{"compound": "elemental silicon-I", "system": "F–As defect pair (F_i–As_Si), charge 0, atom: F with 1 Si at 1.78 Å, part of the defect", "method": "HSE06 ΔSCF on r2SCAN geometries", "remark": "such values missed their lab check, which had only other elements; one k-point can split like atoms by about 0.3 eV", "ΔE_B(F 1s) relative to F_i (q = +1) [eV]": -3.69}
{"compound": "(101) face of alpha-cristobalite SiO2 with 2.4 O-bound trimethylsilyl groups and 2.4 OH groups per square nanometre", "system": "F atom (bonded to Hf; one of 4 alike) of intact adsorbed HfF4, adsorbate coverage of 0.61 per nm²", "method": "r2SCAN ΔSCF on r2SCAN+rVV10 geometries", "remark": "not checked against measurements; one of several forms of this termination", "ΔBE(F 1s) vs. F bonded to Hf in HfF4(g) [eV]": -2.43, "initial-state contribution to the F 1s core-level shift relative to F bonded to Hf in gas-phase HfF4 [eV]": -1.28, "final-state relaxation contribution to the F 1s chemical shift from fluorine bonded to hafnium in the free HfF4 molecule [eV]": -1.15}
{"compound": "amorphous Al2O3 with 7.2 OH per nm²", "system": "F atom (bonded to Xe, and to Al of the surface) of intact adsorbed XeF2, coverage 0.90 per nm²", "method": "HSE06 ΔSCF on r2SCAN+rVV10 geometries", "remark": "not checked against measurements; one small patch, and a learned potential made the glass; the surface is metastable, as it has a lower form; at best metastable, as a reacted form is lower; less sure, as electrons probably drifted into a level that the hole pulls down", "ΔBE(F 1s) vs. F bonded to Xe in XeF2(g) [eV]": -0.14}
{"compound": "OH-terminated m-HfO2(-111) (terminal OH: 2.3 nm⁻², bridging OH: 2.3 nm⁻²)", "system": "F atom (bonded to Xe) of intact adsorbed XeF2, adsorbate coverage of 0.76 per nm²", "method": "HSE06 ΔSCF on r2SCAN+rVV10 geometries", "remark": "not checked against measurements; at best metastable, as a reacted form is lower; less sure, as electrons probably drifted into a level that the hole pulls down", "ΔBE(F 1s) vs. F bonded to Xe in XeF2(g) [eV]": -0.80}